Task: estimate the LDA result for CaAl2HfO6 (space group No. 155).
Answer: harmonic average of the effective mass of holes over crystal directions 0.913 m0

Q: What does GFN1-xTB (tight binding) give for PbSi2N4 (space group No. 74)?
A: The harmonic average of the effective mass of holes over crystal directions is 1.735 m0, the G_VRH is 129.4 GPa, the polycrystalline Young's modulus (Hill) is 314.2 GPa, the VRH Poisson's ratio is 0.214 and the polycrystalline longitudinal sound velocity is 7.063 km/s.